| formula | space group | case | functional | remark | lowest optical-branch frequency at the BZ center (negative for an imaginary mode) [cm-1] |
|---|---|---|---|---|---|
| Mn₃Rh | Pm3̄m, No. 221 | (001) biaxial strain, ε∥ = +2.25%, ε⊥ = 0 | DFT (PBEsol) | doubtful | 169.8 |
| ordered Zn₀.₅Hg₀.₅Se₀.₇₅Te₀.₂₅ | P3m1, No. 156 | fixed Cd₂Hg₂Se₃Te cell | SevenNet-l3i5 (machine-learned potential) | - | 25.17 |
| CrP | I41md | on the lattice of VP | r2SCAN meta-GGA | doubtful | 198.3 |
| ordered Ga₂.₅Al₀.₅N₂P | P3m1, No. 156 | - | PET-MAD-S 1.6 (machine-learned potential) | - | 56.97 |